Calculated properties

Q: What does r²SCAN give for Ba2Pt6GaGe [R-3m]?
A: The ⟨V_Bader⟩(Ba) is 25.9 Å^3, the ⟨V_Bader⟩(Pt) is 23.2 Å^3, the ⟨V_Bader⟩(Ga) is 13.7 Å^3 and the ⟨V_Bader⟩(Ge) is 13.6 Å^3.